{"compound": "monoclinic Mg(VO)2(PO4)2", "space_group": "C2/m", "method": "r2SCAN+U and HSE06", "ε_inf": 3.07, "vibrational part of the static dielectric constant": 4.16, "n": 1.75, "birefringence": 0.090, "R (below Eg)": 0.075, "high-frequency polarizability α∞ [Å³ per formula unit]": 17.1}
{"compound": "Cu2ScO4", "space_group": "I41/a", "method": "r2SCAN", "average on-site force constant of Cu [N/m]": 334, "average on-site force constant of Sc [N/m]": 169, "average on-site force constant of O [N/m]": 214}